First-principles data

SnSb₂Se₂Te₂ (R3̄m, No. 166), (0001)-plane biaxial strain: +1.6% by SCAN => electronic DOS in a window of about ±0.2 eV centered on the Fermi energy 0.339 states/eV per atom